First-principles data

Crystal & System & Method & Remark & 0/-1 CTL referenced to the 4H-SiC VBM [eV] \\
\hline
interstitial C near the interface of SiO2 on the polar faces of 4H-SiC & 0.5 Å into the 4H-SiC from interface 1, the Si face, (0001), of 4H-SiC against SiO2, bonded to 2 C + 1 Si at charge +2, bonded to 1 C + 3 Si at charge -2 & HISS & one site in one model; a lower state of another sort isn't counted; the same calculation in HSE06 missed its lab check & 2.83 \\